Simulation summary

When a ferroelectric o-phase (Pca21) ZrO2 (001) layer between two grounded W (110) contacts (8 cation planes thick, bcc W strained to fit the film, abrupt single-domain model, polarization counted from cubic fluorite, with 1/2 O removed for each outermost cation at its top interface, polarized toward the top interface) is calculated with HSE06 band edges on the r2SCAN+rVV10 line-up (remark: this method missed its lab check), the n-type Schottky barrier with polarisation pointing away from the interface is 1.94 eV, the Φn (P pointing toward the interface) is 1.75 eV, the hole barrier height for polarization directed away from the interface is 3.62 eV and the p-type Schottky barrier with polarisation pointing towards the interface is 3.81 eV.

We ran DFT-r2SCAN on an O atom (bonded to 2 In and 2 Ga; 3.59 Å from the defect) at interstitial H (charge -1; as H on metal; nearest metals Ga at 1.7 Å, Zn at 1.7 Å, Zn at 2.7 Å, Ga at 3.3 Å and Ga at 3.3 Å) in InGaZnO4 in the amorphous state (remark: such values missed their lab check; a learned potential made the glass; usually not the lowest form at this charge; includes a lasting rearrangement of the glass) and found that its C_Q(¹⁷O) is 2.58 MHz and its quadrupole asymmetry parameter η is 0.22.

When an excess sulfur atom in a-WSi2 (averaged over cells, tunneling neglected) is calculated with PBEsol + harmonic transition-state theory on rescaled r2SCAN geometries and vibrations (remark: not checked against measurements; a most stable site has a host atom moved to another place, and a lower one may have been missed; for H in metallic glasses such barriers are mostly above the measured ones; a learned potential made the glass; may be off by several orders of magnitude), the log₁₀ D (D in m²/s) at 25 °C is -61.3, the log₁₀ D (D in m²/s) at 100 °C is -50.3 and the log₁₀ D (D in m²/s) at 400 °C is -30.9.

We ran RPBE on diffusion of the pair of substitutional Cl and a vacancy on Si sites along the (103)[010] symmetric tilt grain boundary in C11b MoSi2 (remark: not checked against measurements) and found that its defect segregation energy with respect to bulk MoSi2 (negative = bound) is -1.46 eV.

We ran HSE06 on r2SCAN geometries on an O atom (bonded to 3 In and 1 Ga; to 2 In and 1 Ga without the defect; 3.65 Å from the defect) at an O vacancy holding two H (charge +2; as one H on metal and a hydroxyl; the missing O was bonded to 3 In and 1 Ga; nearest metals In at 2.1 Å, Ga at 2.2 Å, In at 2.2 Å, In at 2.5 Å and In at 3.4 Å) in amorphous In-Ga oxide (In:Ga = 3:1) (remark: such values missed their lab check; a learned potential made the glass) and found that its C_Q(¹⁷O) is -3.19 MHz.

When a surface Al atom (bonded to 3 N, and to O of the adsorbate; 0.1 Å above the adsorbate-free surface's top heavy atom) beside intact adsorbed hexafluoroacetylacetone (enol) on pristine AlN(10-10) (areal coverage of 1.08 per square nanometer) is calculated with HSE06 ΔSCF on r2SCAN+rVV10 geometries (remark: its lab check passed, but had no case like this; at best metastable, as a reacted form is lower), the Al 2p3/2 CLS relative to the substrate component is 1.09 eV.

When a single Sn adatom on bare NiSi(010), in the setting Pnma, whose b is the shortest axis is calculated with transition-state theory on RPBE with r2SCAN+rVV10's prefactor (remark: the same calculation in r2SCAN+rVV10 missed its lab check on barriers; probably depends on the cell's size; the thin slab distorts; the surface is metastable, as it has a lower form), the Γ_hop per path in the second easiest direction at 25 °C is 4.2 s⁻¹, the Γ_hop per path in the second easiest direction at 100 °C is 980 s⁻¹, the Γ_hop per path in the second easiest direction at 250 °C is 490000 s⁻¹ and the Γ_hop per path in the second easiest direction at 400 °C is 1.5e+07 s⁻¹.

When gaseous Hdmap (name: 1-dimethylamino-2-propanol) is calculated with G0W0@ωB97X-D3(BJ)//ωB97X-D3(BJ), the IE of occupied level 7, numbered from the top with degenerate levels merged is 13.7 eV, the IE of occupied level 8, numbered from the top with degenerate levels merged is 14.2 eV, the IE of occupied level 9, numbered from the top with degenerate levels merged is 14.4 eV, the IE of occupied level 10, numbered from the top with degenerate levels merged is 15.0 eV, the IE of occupied level 11, numbered from the top with degenerate levels merged is 15.7 eV and the IE of occupied level 12, numbered from the top with degenerate levels merged is 16.5 eV.

When CHCCCH/Rh(100) is calculated with rev-vdW-DF2, the zero-point energy change on adsorption (ΔZPE) is 0.03 eV, the q_Bader(ads) is -0.54 e, the work function change upon adsorption at one adsorbate per 1.16 nm² is -0.40 eV and the highest harmonic wavenumber of the adsorbate is 3000 cm-1.

We ran RPBE//rev-vdW-DF2 on the reaction RhF4* → RhF3* + F* on Al/Rh-terminated RhAl(110) precovered with 7.9 C per nm² (1.01 nm² cell) (remark: the surface itself rearranges; the layer rearranges into a lower form than its reference; the layer has a lower arrangement that the search missed; counts from the reactant's rearranged layer; may include a further rebuilding of the surface; the layer is metastable; no saddle was found on the path; further bonds break past the saddle) and found that its energy barrier of the proposed pathway from the adsorbed reactant is 0.00 eV.

When a 6-layer stack of H-MoTe2 in AbA BcB CaC AbA BcB CaC stacking (stacking written from the bottom layer up, anion sites capitalized) is calculated with optB86b-vdW (remark: not checked against measurements; sensitive to the choice of valence shells), the interlayer binding energy Eb per interface is 24.96 meV Å⁻².

We ran r2SCAN on HSE06 geometries on Mn substituting for Y in C-type yttria (charge -1, spin 5/2, on the Y site with 6 O at a mean 2.28 Å, about S6 symmetry, nucleus: Mn with 6 O at 2.30 Å, part of the defect and with the most spin) and found that its Voronoi atomic spin population ρ is 4.675 electrons.

We ran DFT-PBEsol on a kink in the step along [1-11] on the (110) surface of ruthenium aluminide (RuAl) (Pm-3m) (no reconstruction, vicinal (10 7 -2) cell with kinks every 12.0 Å along the step and 8.9 Å terraces, kink missing 0.5 Al atoms compared with bulk plus terraces, Ru with coordination number 8 at a 3.09 Å cutoff) and found that its outward displacement from the bulk position normal to the vicinal surface is -0.16 Å, its average bond length change relative to bulk is -2.0 % and its occupied d-band center relative to the Fermi level is -1.81 eV.

We ran ωB97M-V//ωB97X-D3(BJ) on the gas-phase dissociative electron attachment e⁻ + Mg(NHMe)(NEtMe) → Mg(NHMe)⁻ + NEtMe (remark: not checked against measurements) and found that its thermodynamic threshold energy at 0 K is 1.88 eV.

When a Zn atom (bonded to 3 O; to 4 O without the defect; 2.27 Å from the defect) at an O vacancy (charge +2; the missing O was bonded to 4 Zn; nearest metals Zn at 2.3 Å, Zn at 2.5 Å, Zn at 2.7 Å, Zn at 2.7 Å and Ga at 3.3 Å) in amorphous oxide of Ga and Zn in the atomic ratio 1:1 is calculated with DFT-r2SCAN (remark: such values missed their lab check; a learned potential made the glass), the zinc-67 quadrupolar coupling C_Q is 50.9 MHz and the quadrupole asymmetry parameter η is 0.20.

When Sn substituting for Ga neighboring Ca substituting for Ga in beta-gallium(III) oxide (C2/m) (most stable geometry for each charge state) is calculated with DFT-HSE06 (remark: the supercell may bias an open shell's anisotropy; it may have changed its form; not checked against measurements), the defect level E(+1/0) − Ev, (001) biaxial strain of -2% is 0.509 eV.

When cleavage through a sheet of Ge on Ru sites in the (0001) plane of ruthenium (Ru) (P63/mmc) (3.95 Ge atoms/nm² (1 per 4 primitive surface cells), charge-neutral supercell, cleaved between atomic layers 2.13 Å apart) is calculated with r2SCAN+rVV10 on r2SCAN geometries (remark: not checked against measurements; r2SCAN probably overstates the clean faces' magnetism), the change in rigid work of separation per Ge atom relative to the pure crystal is -1.74 eV, the σ_max of the rigid traction–separation curve (estimated at the r²SCAN peak position) is 35.8 GPa and the relative change in cohesive strength vs. the pure crystal (estimated at the r2SCAN peak-stress separation) is -14.8 %.

When Ta substituting for Zr neighboring Ga substituting for Zr in monoclinic zirconium dioxide (charge +1, spin 1/2, about C1 symmetry, nucleus: Zr with 7 O at 2.04 to 2.30 Å, 2.3 Å from the atom with the most spin) is calculated with DFT-HSE06 (remark: a lower, rearranged state exists; the isotropic part lacks core polarization), the ⁹¹Zr anisotropic hyperfine coupling constant b (A∥ = a + 2b) is 0.59 MHz.

We ran r2SCAN+rVV10 on anatase TiO2:Zn,Ta (1 Zn and 2 Ta at Ti sites, 16-formula-unit cell) (lowest-energy config. found, stress = 0, SG P-4m2) (remark: not checked against measurements) and found that its average Ti–ligand bond length is 1.946 Å, its minimum bond length around Ti is 1.850 Å, its Ti-site ECoN is 5.9, its maximum displacement of titanium atoms from their ideal sites is 0.07 Å, its average Zn–ligand bond length is 2.026 Å and its minimum bond length around Zn is 1.985 Å.

When cadmium telluride (CdTe) (F-43m) (shear plane (111), shear direction [-1-12], remaining stresses zero) is calculated with DFT-r2SCAN (remark: past the first instability in r2SCAN; on a coarse k-mesh that may miss the band edges), the band gap at the r2SCAN maximum stress is 0.63 eV.

When one H2 molecule in Sc2O3 in the amorphous state (at one cell's bottleneck, in a ring of 4 Sc and 4 O atoms, centred 1.71 Å from the nearest atom of the undisturbed glass, closest contact H to O 1.76 Å, at the transition state) is calculated with r2SCAN+rVV10 (remark: a learned potential made the glass; for the intact gas, which may also react with the glass), the ω_harm of the guest (highest mode, fixed host) is 4010 cm-1, the harmonic vibrational frequency of the guest's 2nd highest mode with the glass atoms frozen is 1190 cm-1, the 3rd highest harmonic vibrational wavenumber of the guest in the rigid glass is 1120 cm-1, the 4th highest guest harmonic frequency in the frozen-host approximation is 890 cm-1 and the 5th highest guest harmonic frequency in the frozen-host approximation is 700 cm-1.

We ran DFT-PBEsol on the band of the Si-H stretch of SiH bonded to Ge and two Si (one mode per cell) beside the reacting site before the step SiH4(g) → SiH3* + H* (at two bonded surface atoms (bare Ge and bare Ge)) on otherwise H-covered Si(110) (1.3 nm² cell) (remark: not checked against measurements; rough, from few k-points) and found that its infrared intensity per cell, sum of the two in-plane polarizations is 60 km/mol.

When C14 YOs2 ((11-20) single crystal, transport along [0001], fully diffuse surface scattering (p = 0)) is calculated with PBEsol + a Boltzmann size-effect model (remark: not checked against measurements; its bulk resistivity comes from a calculation that missed its lab check; the phonons aren't converged; the lattice has imaginary phonons at 295 K in one or more functionals; the mean free path is too short for Boltzmann transport to be reliable), the line resistivity at 295 K (5 nm CD, aspect ratio 1) is 55.6 μΩ-cm, the line resistivity at 295 K (10 nm CD, aspect ratio 1) is 51.6 μΩ-cm and the line resistivity at 295 K (20 nm CD, aspect ratio 1) is 49.7 μΩ-cm.

When substitutional Cl on the O site in amorphous Ga-Zn-O (Ga:Zn = 2:1) (O site originally coordinated by two Ga at 1.82 and 1.84 Å and one Zn at 1.95 Å) is calculated with HSE06 (relaxed in HSE06) (remark: a learned potential made the glass; not checked against measurements; one site in one model), the Fermi level, counted upwards from the conduction band minimum, at which the ion takes two electrons and parts into a neutral O vacancy and a distant ion (charge +1) is -0.09 eV.

We ran ωB97M-V/SMD//B3LYP-D4 on the aqueous cleavage of the Si-C bond of SiF3-CH=CH2 (a cluster model of a low-k film, as made or after a plasma) by F⁻ (3 added explicit waters, c(etchant) = 1 mol/L, along the associative path) (remark: this method missed its lab check) and found that its largest free energy barrier at 25 °C measured from the reactants or any preceding minimum is 113.0 kJ/mol, its log10 of the reaction rate per bond in 1/s from the Eyring equation at 25 °C with 1 M etchant is -7.0 and its dilute-limit log k at 25 °C (k = second-order Eyring rate constant per bond in M⁻¹ s⁻¹) is -4.3.

We ran LAK on r2SCAN+rVV10 geometries on 2H-MoS2 (P63/mmc) with Re on 3.12% of the Mo sites (5.8×10²⁰ cm⁻³) (bulk layered crystal, periodic array of neutral dopants, at the undoped r2SCAN+rVV10 lattice, no spin-orbit coupling) (remark: not checked against measurements) and found that its number of free electrons donated by each dopant atom is 1.

When one Re atom on free-standing monolayer 1H-MoSe2 with one Se vacancy in the upper face is calculated with r2SCAN+rVV10 (remark: this method missed its lab check), the −ΔE_ads at the most stable site, relative to the free atom is 4.93 eV, the energy at the most stable site relative to bulk Re is 3.03 eV and the energy of the most strongly bound site measured from the adatom state on the pristine sheet is -3.61 eV.

When an interstitial Cl atom in trinickel silicide (Ni3Si) (Pm-3m) (1 bar Cl2 atmosphere, in the absence of compound formation) is calculated with PBEsol on rescaled r2SCAN geometries (remark: not checked against measurements; the small cell strains the interstitial, raising its energy), the log₁₀ ceq (dissolved Cl atoms per host atom, T = 100 °C) is -88.3, the log₁₀ ceq (dissolved Cl atoms per host atom, T = 400 °C) is -50.7 and the log₁₀ ceq (dissolved Cl atoms per host atom, T = 800 °C) is -33.1.

When a vacancy of Sn beside an adatom of H in free-standing monolayer 1T-SnS2 is calculated with dielectric-dependent range-separated hybrid r2SCAN (remark: such values missed their lab check), the charge-state transition level (+1/0) referenced to the VBM is 2.25 eV, the donor ionization energy (+1/0) is 1.33 eV, the Fermi-level position of the +1/0 charge-state transition, with the vacuum level as zero is -5.78 eV, the acceptor ionization energy (0/-1) is 2.28 eV, the charge-state transition level (0/-1) under the CBM is 1.30 eV and the Fermi-level position of the 0/-1 charge-state transition, with the vacuum level as zero is -5.74 eV.

When the band of the torsion of OH bonded to Hf (mixed with the Hf-O stretch of OH bonded to Hf; 3 modes per cell) on hydroxylated (-111)-oriented monoclinic HfO2 surface with 2.3 × 10¹⁴ terminal and 2.3 × 10¹⁴ bridging OH per cm² (1.3 nm² per periodic cell) is calculated with r2SCAN+rVV10 (remark: not checked against measurements), the out-of-plane IR intensity per cell is 19 km/mol.

When an In atom (bonded to 5 O; to 6 O without the defect; 2.90 Å from the defect) at interstitial H (charge -1; as a hydroxyl; nearest metals Zn at 2.3 Å, Zn at 2.6 Å, In at 2.7 Å, In at 2.9 Å and In at 2.9 Å) in a-InGaZnO (In:Ga:Zn = 5:1:6) is calculated with DFT-r2SCAN (remark: such values missed their lab check, which had only other elements; a learned potential made the glass; it may ionize in a larger cell; metals trap two of the electrons, and in HSE06 such forms are almost never as stable as charge +1; includes a lasting rearrangement of the glass), the quadrupole coupling constant C_Q of ¹¹⁵In is -162 MHz and the quadrupole asymmetry parameter η is 0.45.

When the rupture of the Si–N linkage upon OH⁻ attack on Si(NH2)3–NH2 (a molecular model of silicon nitride) in aqueous media (4 added explicit waters, c(etchant) = 1 mol/L, along the associative path) is calculated with r2SCAN-D4/SMD//B3LYP-D4 (remark: this method missed its lab check), the G(reactant complex) − G(separated reactants) at 25 °C is 19.3 kJ/mol, the Gibbs free energy change at 25 °C from the separated reactants to transition state 1 (Si-O bond-forming step) is 56.8 kJ/mol, the free-energy difference at 25 °C (first intermediate, an adduct, minus separated reactants) is 29.5 kJ/mol, the relative Gibbs energy of the adduct INT2 (25 °C, separated reactants as zero) is 5.5 kJ/mol, the relative Gibbs energy of TS3 (Si-N scission, 25 °C, separated reactants = 0) is 9.4 kJ/mol and the ΔG(separated reactants → product complex) at 25 °C is -53.5 kJ/mol.